Calculated properties

Calculations on Ru5Rh [R32] with vdW-DF-C09 yield a calculated band gap of 0.00 eV. With DFT (PBEsol), we obtain for Ba2TiSnO6 [Fm-3m] a calculated band gap of 3.02 eV. Calculations on the In3AsSb2(100) surface [C2/m] (film thickness 9.1 Å) with r2SCAN meta-GGA yield a calculated band gap of 0.00 eV. Calculations on Tl2AlGaSe4 [I-42m] with HSE06 hybrid DFT yield a calculated band gap of 1.10 eV. Calculations on the W2Pt4Ni3(001) surface [C2/m] (film thickness 15.1 Å) with WC yield a calculated band gap of 0.00 eV. With r2SCAN meta-GGA, we obtain for a nanosheet of CrPS3Te [C2/m] (thickness of 2 layers) a calculated band gap of 1.02 eV. Calculations on the V2MoB4(100) surface [Immm] (film thickness 7.5 Å) with HSE06 hybrid DFT yield a calculated band gap of 0.00 eV. With HSE06 hybrid DFT, we obtain for Na2CdSTe [P3m1] a calculated band gap of 2.19 eV. With HSE06 hybrid DFT, we obtain for the Y4ScCu5(110) surface [P4/mmm] (film thickness 9.6 Å) a calculated band gap of 0.00 eV. Calculations on the (110) surface of Pt4Pd5Zn4 [I4/m] (20.5 Å film) with HSE06 hybrid DFT yield a calculated band gap of 0.00 eV. With HSE12s, we obtain for scheelite-type LuVO4 a calculated band gap of 4.65 eV. Experimentally, LuVO4 (I41/amd) has a band gap of 3.8 eV (single crystal). With HISS, we obtain for the ZnTa2O6(100) surface [Imm2] (film thickness 11.3 Å) a calculated band gap of 5.93 eV. As measured, bulk ZnTa2O6 (Pbcn) has a band gap of 4.36 eV. Calculations on the Sc3Zn4Al2(001) surface [C2/m] (film thickness 21.8 Å) with HSE03 yield a calculated band gap of 0.00 eV. With WC, we obtain for Rh3Sn [I4/mmm] a calculated band gap of 0.00 eV. Calculations on HfZrVS6 [P312] with rVV10 yield a calculated band gap of 0.00 eV. Calculations on the YMn2GeSi(100) surface [I4mm] (film thickness 7.7 Å) with DFT-LDA yield a calculated band gap of 0.00 eV. With mBEEF, we obtain for a (10-10) film of ScZr8 (about 7 Å thick ({11-20} on the underlying hexagonal axes), with Ti for the outermost Zr) a calculated band gap of 0.00 eV. With HSE06 hybrid DFT, we obtain for the MoNi5(10-10) surface [P-62m] (film thickness 11.3 Å) a calculated band gap of 0.00 eV. With HSE06 hybrid DFT, we obtain for a (100) film of La2Pd2Ge (about 11 Å thick (on the ordered crystal's own axes), with Y for the outermost La) a calculated band gap of 0.00 eV. With MS1, we obtain for a thin film exposing the (0001) face of Ru2Co5 (film thickness ~14 Å, {111}-oriented with respect to the parent cubic axes, Ir in place of the outermost Ru) a calculated band gap of 0.00 eV. With DFT (PBEsol), we obtain for the K2MgSnTe4(100) surface [I-42m] (film thickness 8.6 Å) a calculated band gap of 1.49 eV. Calculations on the (110) surface of RuO2 [P42/mnm] (9.5 Å film) with HSE06 hybrid DFT yield a calculated band gap of 0.00 eV. Experimentally, bulk RuO2 (rutile, P42/mnm) has a band gap of 0 eV (metallic, no gap). With GW (G0W0 from PBE), we obtain for KLiO [Cmce] a calculated band gap of 4.14 eV. Calculations on Sr3TaN3 [Cmcm] with LAK yield a calculated band gap of 1.41 eV.